First-principles data

Y$_3$GaSe$_2$ [Immm], at 3 GPa by r²SCAN => a-axis lattice constant 3.958 Å, b-axis lattice constant 5.748 Å, c lattice constant 12.51 Å, ρ$_{calc}$ 5.769 g/cm^3, average nearest-neighbor distance 2.864 Å, shortest center-to-vertex distance in the Se coordination polyhedron 2.874 Å
Sn [P63/mmc] by SCAN => density of states within about 0.2 eV of the Fermi energy 0.056 states/eV per atom
Cd3S2Se [P63mc] by DD-r²SCANH => computed min. direct gap 2.018 eV
TeAsBr [P2$_1$/m] by vdW-DF-cx (remark: without LO-TO splitting) => highest-frequency Γ mode without LO–TO splitting 228 cm⁻¹
Mg$_3$BN$_3$ [P4/mmm], under uniaxial strain of +0.5% in the [001] direction by GW (G0W0 from HSE06) => computed min. direct gap 2.329 eV
Cu$_2$NiO$_2$ [C2/c], ↑↓↑↓ spin order by r²SCAN => maximum atom-resolved spin moment 1.522 Bohr magnetons, ΔE with respect to the FM-start solution 18.86 meV per Ni atom
MgHfNbAg [P4mm] by RPA@r²SCAN => E$_{form}$ 0.05 eV/atom
Y6SiGe5 [C2] by r²SCAN => mean bond length between the Y site and its 7 nearest neighbours 3.035 Å
Pd$_5$SnGa [P4/mmm] by r²SCAN => density of states within about 0.2 eV of the Fermi energy 0.294 states/eV per atom
MgSnSeTe [P6$_3$mc] by HSE06 => computed E$_{gap}$ 1.22 eV
Fe$_3$Co$_3$PdNi$_5$ [Pmm2], at 12 GPa by r²SCAN => density of states within about 0.4 eV of the Fermi energy 0.574 states/eV per atom, spin polarization near E$_F$ -54.83 %, maximum atom-resolved spin moment 3.046 Bohr magnetons
In$_2$BP$_2$As [Cm] by PET-MAD-S 1.6 (machine-learned potential) => average volume per atom 20.9 Å³/atom